DFT results

evGW0@PBEsol run on tetragonal TlInSeBr6 in I-4 finished: computed band gap = 2.97 eV
r²SCAN+D3(BJ)-ATM run on orthorhombic KNa2ZnH5 (potassium sodium zinc hydride) in Immm finished: lowest optical phonon at the zone centre (negative if imaginary) = 87.82 cm⁻¹, mean electronic relative permittivity = 3.824, long-wavelength refractive index (mean over directions) = 1.955